Formula & Space group & Case & Theory & Remark & Surface energy per unit area [J/m^2] \\
\hline
(11-20)-oriented C2 Si1 Ti1 surface & No. 160 & 4.8 Å thick & DFT (PBE) & - & 2.1 \\
Pt2Mo-type VNi2 & Immm & (001) surface, 11.3 Å film & DFT (PBEsol) & - & 3.1 \\
(100)-oriented lithium calcium silicate surface & No. 121 & 5.0 Å thick & rigid-ion Morse (force field) & - & 1.2 \\
(11-20)-oriented Cd2 Se2 Sn1 Te1 surface & No. 156 & 6.3 Å thick & SevenNet-l3i5 (machine-learned potential) & - & 0.3 \\
Ni2Si & Pnma & (100) surface, 7.4 Å film & DFT (PBEsol) & - & 2.1 \\
(100)-oriented tantala surface & No. 59 & 9.7 Å thick & DFT (PBE) & - & 0.7 \\
(10-10)-oriented Ga1 N3 Sc2 surface & No. 164 & 10.8 Å thick & SevenNet-0 (machine-learned potential) & - & 2.3 \\
In5GaAs6 & Cm & (010) surface, 13.0 Å film & PET-OMat-S+D3(BJ) (machine-learned potential) & - & 0.7 \\
(100)-oriented Ga1 In2 N6 Sc3 surface & No. 12 & 14.5 Å thick & DFT (PBE) & - & 1.7 \\
(100)-oriented ordered FeGe0.5Si0.5 surface & No. 4 & 4.6 Å thick & DFT (r2SCAN) & doubtful: it includes the strain energy of another functional's geometry & 1.2 \\
(100)-oriented C1 Ge1 Si2 surface & No. 115 & 5.2 Å thick & optB88-vdW & doubtful: it includes the strain energy of another functional's geometry & 1.3 \\
(11-20)-oriented layered hexagonal aluminum nitride surface & - & 13.2 Å thick & DFT (PBEsol) & - & 2.1 \\